When Pd2Pt7Cu5W2 [No. 121] is calculated with EAM (force field), the lowest optical phonon at the zone centre (negative if imaginary) is 61.48 cm⁻¹. When RhThP [No. 216] is calculated with PBEsol, the lowest optical phonon at the zone centre (negative if imaginary) is 112.6 cm⁻¹ and the birefringence (extraordinary less ordinary index) is 0.000. When Al4CuNiCo2 [No. 25] is calculated with PBEsol, the lowest optical phonon at the zone centre (negative if imaginary) is 65.15 cm⁻¹. When GaInS3 [No. 194] is calculated with MACE-MPA-0 (machine-learned potential), the lowest optical phonon at the zone centre (negative if imaginary) is -105.9 cm⁻¹. We ran r2SCAN+rVV10 on VHfS2Se2 [No. 164] and found that its lowest optical phonon at the zone centre (negative if imaginary) is 26.15 cm⁻¹. We ran SevenNet-l3i5 (machine-learned potential) on AlAg2BSe4 [No. 82] and found that its lowest optical phonon at the zone centre (negative if imaginary) is 30.81 cm⁻¹. We ran PET-MAD-S 1.6+D3(BJ) (machine-learned potential) on K2CaCl4 [I4/mmm] and found that its lowest optical phonon at the zone centre (negative if imaginary) is -38.03 cm⁻¹. We ran SevenNet-0 (machine-learned potential) on Fe2V [No. 139] and found that its lowest optical phonon at the zone centre (negative if imaginary) is 170.3 cm⁻¹. When SnAu5As2 [No. 71] is calculated with PBEsol, the lowest optical phonon at the zone centre (negative if imaginary) is 23.38 cm⁻¹. When Cd2UP2O10 [No. 12] is calculated with r²SCAN, the lowest optical phonon at the zone centre (negative if imaginary) is 57.97 cm⁻¹. We ran SevenNet-l3i5 (machine-learned potential) on LuBa2O3F [No. 129] and found that its lowest optical phonon at the zone centre (negative if imaginary) is 36.09 cm⁻¹. When Ni2Co3 [No. 123] is calculated with PET-OMat-S (machine-learned potential), the lowest optical phonon at the zone centre (negative if imaginary) is 69.96 cm⁻¹. We ran rVV10 on carbon diselenide [No. 205] (at 3 GPa) and found that its lowest optical phonon at the zone centre (negative if imaginary) is 36.65 cm⁻¹. We ran PET-OMat-S (machine-learned potential) on Nb10W [No. 12] and found that its lowest optical phonon at the zone centre (negative if imaginary) is 37.00 cm⁻¹. We ran HSE06+D3(BJ) on Ti2SiSbTe2 [No. 115] and found that its lowest optical phonon at the zone centre (negative if imaginary) is 101.9 cm⁻¹. We ran EAM (force field) on Co2Pd2Ni [I4mm] and found that its lowest optical phonon at the zone centre (negative if imaginary) is 97.80 cm⁻¹. When SnZnTi6 [No. 123] is calculated with PET-MAD-S 1.6 (machine-learned potential), the lowest optical phonon at the zone centre (negative if imaginary) is 96.81 cm⁻¹. When CaSrNI [No. 166] is calculated with PET-OMat-S (machine-learned potential), the lowest optical phonon at the zone centre (negative if imaginary) is 44.39 cm⁻¹. We ran MACE-MPA-0 (machine-learned potential) on ordered Cd0.25Zn0.75Se0.5Te0.5 [No. 160] and found that its lowest optical phonon at the zone centre (negative if imaginary) is 32.19 cm⁻¹. We ran MACE-MPA-0 (machine-learned potential) on Rh4Au2Ni5 [P-1] and found that its lowest optical phonon at the zone centre (negative if imaginary) is 75.12 cm⁻¹. When Au4Pd3Hf2 [No. 12] is calculated with PET-MAD-S 1.6 (machine-learned potential), the lowest optical phonon at the zone centre (negative if imaginary) is 62.50 cm⁻¹. When Sc4ZrAg5 [P4/mmm] is calculated with PET-OMat-S (machine-learned potential), the lowest optical phonon at the zone centre (negative if imaginary) is 46.83 cm⁻¹. We ran PBEsol on AlYCO [No. 186] and found that its lowest optical phonon at the zone centre (negative if imaginary) is 101.5 cm⁻¹, its mean electronic relative permittivity is 7.596, its onset of strong absorption (10 per μm) is 2.429 eV, its reflectance at 589 nm is 30.00 %, its refractive index at 589 nm is 3.422 and its extinction coefficient at 589 nm is 0.044. We ran rVV10 on C10H10I2CdN6O2 [P-1] and found that its lowest optical phonon at the zone centre (negative if imaginary) is 11.66 cm⁻¹. When C28H22O2S4 [No. 14] (at 1 GPa) is calculated with r2SCAN+D3(BJ), the lowest optical phonon at the zone centre (negative if imaginary) is 18.72 cm⁻¹. We ran PET-MAD-S 1.6 (machine-learned potential) on Cu3PTe4 [I-42m] and found that its lowest optical phonon at the zone centre (negative if imaginary) is 55.52 cm⁻¹. We ran PET-OMAD-S (machine-learned potential) on In4PSb3 [I-42m] and found that its lowest optical phonon at the zone centre (negative if imaginary) is 42.68 cm⁻¹. We ran PET-MAD-S 1.6 (machine-learned potential) on InAgMgTe3 [No. 8] and found that its lowest optical phonon at the zone centre (negative if imaginary) is 27.76 cm⁻¹. We ran MACE-MPA-0 (machine-learned potential) on ordered Ga0.4Al0.6P0.2As0.8 [No. 44] and found that its lowest optical phonon at the zone centre (negative if imaginary) is 63.20 cm⁻¹. When Al5Ru6W [No. 65] is calculated with PBEsol, the lowest optical phonon at the zone centre (negative if imaginary) is 114.3 cm⁻¹. When magnesium metaphosphate [No. 162] is calculated with MACE-MPA-0 (machine-learned potential), the lowest optical phonon at the zone centre (negative if imaginary) is 275.7 cm⁻¹. When Sn2Cu4La [No. 140] is calculated with HSE06, the lowest optical phonon at the zone centre (negative if imaginary) is 61.28 cm⁻¹.